Calculated properties

PtN₂ [Pa3̄], scandium-for-platinum substitution, 1 in 8 by PBEsol → substitutional energy -2.2 eV
β′-MoO₃, rhenium-for-molybdenum substitution (site 2 of 2), 1 in 8 by PBEsol → substitutional energy 1.2 eV
chalcopyrite-type ZnGeP₂, silicon-for-zinc substitution, 1 in 8 by PET-OMat-S (machine-learned potential) → substitutional energy 1.4 eV
Mn₇Fe₉ [Pm3̄m], molybdenum-for-iron substitution (next to 8 Fe), 1 in 18 by r2SCAN (remark: doubtful: it includes the strain energy of another functional's geometry) → substitutional energy -0.1 eV
Cd₅Hg₃Se₂Te₆ [Pmm2], bromine-for-tellurium substitution (site 2 of 4), 1 in 12 by LDA (remark: doubtful: it includes the strain energy of another functional's geometry) → substitutional energy -0.3 eV
Al₄N₃P [Cmc2₁], oxygen-for-nitrogen substitution (site 1 of 2), 1 in 18 by rVV10 (remark: doubtful: it includes the strain energy of another functional's geometry) → substitutional energy -1.5 eV
Mn5Si3-type Ti₅Si₃, tungsten-for-silicon substitution, 1 in 12 by PET-OMat-S (machine-learned potential) → substitutional energy 3.2 eV
Be2ZnSe3 [Cc], Sb substituting for Se (site 1 of 3), 1 in 18 by PET-OMat-S (machine-learned potential) → substitutional energy 2.8 eV
Sc₃In₃Ga₂N₈ [Pm], tin-for-indium substitution (site 3 of 3), 1 in 6 by PBEsol → substitutional energy 0.7 eV
YRuGa3 [Pm-3m], Al substituting for Ga (14-fold site), 1 in 18 by MACE-MPA-0 (machine-learned potential) → substitutional energy 0.1 eV
Mg₃Rh₃Bi [R3̄m], gold-for-bismuth substitution, 1 in 4 by rVV10 (remark: doubtful: it includes the strain energy of another functional's geometry) → substitutional energy -0.5 eV
AlB2-type MgB₂, titanium-for-magnesium substitution, 1 in 8 by LAK (remark: doubtful: it includes the strain energy of another functional's geometry) → substitutional energy -2.2 eV
Sr₂CaTaO₆ [P2₁/c], barium-for-calcium substitution, 1 in 4 by r2SCAN+SOC (remark: doubtful: it includes the strain energy of another functional's geometry) → substitutional energy 1.5 eV
MgPd2Sb [Fm-3m], Bi substituting for Sb, 1 in 8 by PBEsol → substitutional energy 0.5 eV
Zn₆SSe₅ [Pmm2], cadmium-for-zinc substitution (site 3 of 4), 1 in 24 by MACE-MPA-0 (machine-learned potential) → substitutional energy 0.3 eV
YCu₃Se₃ [R3̄], magnesium-for-copper substitution, 1 in 12 by LDA (remark: doubtful: it includes the strain energy of another functional's geometry) → substitutional energy 0.1 eV
Zr₂Ti₂VC₅ [R3̄m], phosphorus-for-carbon substitution (next to 3 Ti and 3 Zr), 1 in 20 by PET-OMAD-S (machine-learned potential) → substitutional energy 0.4 eV
Ca₂AgZn₃Sn₄ [C222], gallium-for-tin substitution (site 2 of 3), 1 in 12 by LDA → substitutional energy -0.3 eV
Ti2Pt3Ni3 [Pmmm], Hf substituting for Ti, 1 in 8 by r2SCAN → substitutional energy -0.3 eV
W₄Mo₅ [I4/mmm], chromium-for-tungsten substitution, 1 in 12 by PBEsol → substitutional energy 0.4 eV
La4Zn3Si5 [P-6m2], In substituting for Zn (site 2 of 2), 1 in 9 by r2SCAN (remark: doubtful) → substitutional energy 0.3 eV
Hf3VC4 [Pm-3m], Zr substituting for Hf, 1 in 12 by BEEF-vdW (remark: doubtful: it includes the strain energy of another functional's geometry) → substitutional energy 0.3 eV
HfPtAl [P6̄2c], scandium-for-hafnium substitution, 1 in 12 by HSE06 → substitutional energy -0.2 eV
Bi₃SbS₃Te₃ [Cm], iodine-for-sulfur substitution (next to 3 Bi), 1 in 9 by PET-OMat-S (machine-learned potential) (remark: doubtful: it includes the strain energy of another functional's geometry) → substitutional energy -0.3 eV
WMo₃S₃Se₅ [Pm], chlorine-for-sulfur substitution (site 1 of 3), 1 in 6 by rVV10 → substitutional energy 1.0 eV
Mg2CdZnO4 [P-4m2], Ag substituting for Zn, 1 in 8 by r2SCAN+D3(BJ) → substitutional energy 4.2 eV
Pd₂Ge [P31m], arsenic-for-germanium substitution (site 2 of 2), 1 in 9 by PBEsol → substitutional energy 0.4 eV
La₃BiSe₂ [P3̄m1], sulfur-for-selenium substitution, 1 in 8 by PBEsol → substitutional energy -0.3 eV
MgGeO₃ ilmenite, ruthenium-for-germanium substitution, 1 in 8 by PBEsol → substitutional energy 3.2 eV
Rb₂Ag₄S₃ [C2/m], arsenic-for-sulfur substitution (site 2 of 3), 1 in 12 by r2SCAN → substitutional energy 1.8 eV
HfTi₄Mo₃Si₈ [Pmm2], gallium-for-silicon substitution (site 2 of 4), 1 in 16 by r2SCAN → substitutional energy 0.0 eV
Y₆Ge₂SbSe₃ [P1̄], iodine-for-selenium substitution (site 2 of 2), 1 in 12 by HSE06 → substitutional energy 2.0 eV